1. TaVC in P3m1: revTPSS energy of formation -0.58 eV/atom
2. Ni2MnIn in Pm-3m: PBEsol (remark: doubtful: it includes the strain energy of another functional's geometry) energy relative to the Fm-3m order 14.36 meV/atom
3. CsLaZr2O6 in Amm2, -2% uniaxial strain along [010]: PBE lattice constant a 8.446 Å, lattice constant b 5.822 Å, lattice constant c 6.028 Å, density 6.165 g/cm³, mean distance to the nearest neighbour 2.207 Å, shortest distance from Cs to its first shell of neighbours 2.911 Å
4. V2GeO4F2 in Pnma, +1% biaxial strain in the (100) plane: HSE06 calculated band gap 3.12 eV
5. LiAgCr2O4 in P63/mmc: PBE+U net moment 0.75 μB/atom
6. ordered Ti0.5Hf0.5Ge in P-6m2: PBEsol (remark: without LO-TO splitting) top optical phonon 310 cm-1
7. Li4AsH in I41/a, -2.25% uniaxial strain along [001], other dimensions held: PBEsol lowest optical phonon at the zone centre (negative if imaginary) 73.25 cm⁻¹, mean electronic relative permittivity 7.511, long-wavelength refractive index (mean over directions) 2.741
8. Ti2IrCu in P2_1/m, on the lattice of Ti2CoCu: r2SCAN calculated band gap 0.00 eV
9. h-MgO in P63/mmc, +2.25% uniaxial strain along [0001], other dimensions held: HSE06@PBE calculated smallest direct gap 4.700 eV; vs experimental value: unstrained MgO (rock salt, Fm-3m): band gap 7.7 eV
10. tetragonal SrC2: r2SCAN elastic constant C11 90.77 GPa, elastic constant C12 32.54 GPa, elastic constant C13 15.87 GPa, elastic constant C33 185.9 GPa, elastic constant C44 -0.56 GPa
11. TiPtSe4 in C2/m: LDA density of states within about 0.2 eV of the Fermi level 0.281 states/eV per atom
12. Ti2CN in P4/mmm: PBE energy of formation -1.34 eV/atom
13. B2O3 in R-3c: HSE06@PBE calculated band gap 6.69 eV; vs experimental value: B2O3 (phase not stated): band gap 9.0 eV
14. CuAlCr4S8 in F-43m: PBEsol net moment 0.85 μB/atom
15. In5Sb4Bi in Imm2, -0.75% biaxial strain in the (001) plane: PBEsol calculated band gap 0.00 eV
16. Pb2ZrTiO6 in I4/m: PBE (remark: doubtful) mean electron mass 0.82 m_e